DFT results

HfCuPb (#62); PET-OMat-S (machine-learned potential); V/N: 19.8 A^3/atom
TaNb2WC4 (#160), on the lattice of ZrNb2WC4; DFT-r2SCAN; ⟨dNN⟩: 2.231 Å; mean distance d_avg of the 6 nearest atoms from the Ta site: 2.244 Å
Ta2MoWSi2C6 (Cm), -1.2% biaxial strain in the (001) plane; r2SCAN+D3(BJ)-ATM; V/N: 12.1 A^3/atom
SiSb (#160); r2SCAN+D3(BJ); V/N: 28.2 A^3/atom
Ti2MoGe6 (C222), on the lattice of V2MoGe6; DFT-PBEsol; electronic density of states near the Fermi level (within about 0.2 eV): 0.310 states/eV per atom; Hill-averaged shear modulus GH: 129.7 GPa; Young's modulus (Voigt–Reuss–Hill average): 314.2 GPa; VRH Poisson's ratio: 0.212; speed of sound (longitudinal, polycrystalline): 6.650 km/s; transverse elastic wave velocity in the polycrystal: 4.022 km/s
CdZn2Se2Te (#156); DFT-r2SCAN; computed Eg (direct): 0.313 eV
Na2Sb2SeS3 (#12); MS-B86bl (remark: doubtful: it includes the strain energy of another functional's geometry); ΔHf: -0.59 eV per atom
Pb6SiS8 (#216); DFT-PBEsol; directionally averaged hole effective mass (harmonic mean): 1.081 m_e
LuPt2Al2 (#129), -1% uniaxial strain along [110]; DFT-PBEsol; computed band gap: 0.00 eV
VNbO5 (#129), +1.5% uniaxial strain along [100]; rev-vdW-DF2; V/N: 13.4 A^3/atom
YGaF6 (#225); DFT (LDA) (remark: doubtful); directionally averaged hole effective mass (harmonic mean): 3.622 m_e
VRu2Zn (#225); RPA@r2SCAN; ΔHf: -0.24 eV per atom